Crystal, System, Theory, Remark, Result
"a rearranged form of bare monoclinic HfO2(001), after replacing 0.9 O per nm² by 2 F each", 1.05 nm² cell, r²SCAN+rVV10, "a rebuilt layer, which a real surface needn't reach; from a provisional projection", "initial-state average ICOHP of the back bonds to O left unbroken, for surface Hf that gains 1 added F neighbours -4.98 eV; back-bond strength as mean ICOHP after modification, intact Hf–O bonds of surface Hf bonded to 1 added F -5.00 eV"
"initially clean, siloxane-terminated α-quartz SiO2(0001) with 7.0 O/nm² replaced by F (2 F per O)", 1.44 nm^2 surface supercell, r²SCAN+rVV10, "a rebuilt layer, which a real surface needn't reach; from a provisional projection", "initial-state average ICOHP of the back bonds to O left unbroken, for surface Si that gains 2 added F neighbours -9.26 eV; back-bond strength as mean ICOHP after modification, intact Si–O bonds of surface Si bonded to 2 added F -9.27 eV"
initially bare (110)-oriented rutile TiO2 after replacement of 3.5 × 10¹⁴ O atoms/cm² with 2 Cl per atom removed, 1.15 nm^2 surface supercell, r²SCAN+rVV10, from a provisional projection; sensitive to the slab's thickness, "initial-state average ICOHP of the back bonds to O left unbroken, for surface Ti that gains 1 added Cl neighbours -4.24 eV; back-bond strength as mean ICOHP after modification, intact Ti–O bonds of surface Ti bonded to 1 added Cl -4.03 eV"
initially clean α-Al2O3(0001) surface after adsorption of 10.2 HF molecules per nm², 1.37 nm^2 surface supercell, r²SCAN+rVV10, "a rebuilt layer, which a real surface needn't reach; from a provisional projection", "initial-state average ICOHP of the back bonds to O left unbroken, for surface Al that gains 1 added F neighbours -4.93 eV; back-bond strength as mean ICOHP after modification, intact Al–O bonds of surface Al bonded to 1 added F -4.94 eV"
"HCl/In2O3(111) (bixbyite phase, coverage 1.7 nm⁻², clean starting surface)", 1.78 nm^2 surface supercell, r²SCAN+rVV10, from a provisional projection, "initial-state average ICOHP of the back bonds to O left unbroken, for surface In that gains 1 added Cl neighbours -3.83 eV; back-bond strength as mean ICOHP after modification, intact In–O bonds of surface In bonded to 1 added Cl -3.50 eV"